Computed values

With r2SCAN + SOC, we obtain for hole transport in SrAgP [P6$_3$/mmc] (remark: The undoped crystal's own electrons and holes change the coefficient by 10 μV/K or more up to 10¹⁸ per cm³ at 600 K and up to 10¹⁹ at 900 K, and the second set's often at heavier doping and lower temperature too. Those values hang on the gap, and on giving electrons and holes the same relaxation time. r2SCAN usually makes a gap too narrow. HSE06 gives these bands a gap of 0.89 eV) a Seebeck coefficient at 600 K (doping 1e+18 per cm³) of 452 μV/K, a Seebeck coefficient at 600 K (doping 1e+19 per cm³) of 279 μV/K and a Seebeck coefficient at 600 K (doping 1e+20 per cm³) of 114 μV/K.
Calculations on hole transport in TlC$_6$OF$_5$ [P$\bar{1}$] with r2SCAN + SOC (remark: The holes are so heavy that they may hop rather than move in bands, which the calculation assumes) yield a Seebeck coefficient at 600 K (doping 1e+18 per cm³) of 746 μV/K, a Seebeck coefficient at 600 K (doping 1e+19 per cm³) of 547 μV/K, a Seebeck coefficient at 600 K (doping 1e+20 per cm³) of 349 μV/K and a Seebeck coefficient at 600 K (doping 1e+21 per cm³) of 153 μV/K.